Substitutional vanadium on the hafnium site in Hf₄GeSi (space group P4/mcc, No. 124) (1/16 substitution) was studied in HSE06, where its mean density of states in a window of roughly ±0.4 eV centred on EF equals 0.307 states/eV per atom.